formula  system  functional  remark  energy with respect to the monoclinic-phase film [meV per formula unit]
antipolar Pbca phase of ZrO₂ with Al substituted on 12.5% of the cation sites and 3.12% of the O sites vacant for charge compensation  coherent with the (001) plane of the polar phase at 0% biaxial strain, in its own most stable orientation, one SQS supercell (Zr₂₈Al₄O₆₂)  PBEsol  not checked against measurements  69.0
tetragonal (P42/nmc) Hf₀.₅Zr₀.₅O₂:La with La at a cation-site fraction of 12.5% and compensating V_O at an O-site fraction of 3.12%  coherent with the (001) plane of the polar phase at -2% biaxial strain, in its own most stable orientation, one SQS supercell (Hf₁₄Zr₁₄La₄O₆₂)  HSE06 on r2SCAN+rVV10 geometries  the same calculation in r2SCAN+rVV10 missed its lab check; the tetragonal cell is distorted, and is tetragonal only on average  -25.7